formula & system & functional & remark & maximum ALD window temperature in a 50–400 °C scan [°C] \\
\hline
thermal ALD growth of Rh on the Rh(100) surface by alternating pulses of (η5-C5H5)Rh(C2H4)2 and H$_{2}$ & doses: 10 Pa for 2 s then 100 Pa for 10 s, with 5 s purges & a mean-field microkinetic model on RPBE//rev-vdW-DF2 (worse than guessing on published processes) & this model missed its lab check; the precursor already loosens a ligand as it lands; the model has no sink for the precursor's carbon, so any that stays limits growth; no sign that the precursor is stable & 75 \\
plasma-free ALD of Ir on Ir(100) from IrCp(butadiene) with sequential O$_{3}$ and H$_{2}$ pulses & doses: 10 Pa for 2 s then 100 Pa for 10 s then 100 Pa for 10 s, with 5 s purges & a mean-field microkinetic model on optB88-vdW//rev-vdW-DF2 (worse than guessing on published processes) & this model missed its lab check; the model has no sink for the precursor's carbon, so any that stays limits growth; no sign that the precursor is stable; near this end, the outcome rests on a by-product's vapour pressure, which is very unsure; near this end, etching may be this functional's error & 375 \\